Computed values

## ordered Na0.6Li0.4I in Imm2
GGA-PBEsol results
remark: without LO-TO splitting
highest zone-center phonon: 332 cm-1

## ordered In0.4Al0.6P in R3m
WC results
remark: doubtful: it includes the strain energy of another functional's geometry
formation energy: -0.42 eV/atom